First-principles data

Crystal  Space group  Case  Functional  E_strained − E_unstrained [meV per atom]  Uniaxial stress (tension positive) [GPa]
ScInN₂  R3m, no. 160  +1.5% strain applied along the [112̄0] axis  DFT-PBE  1.393  1.998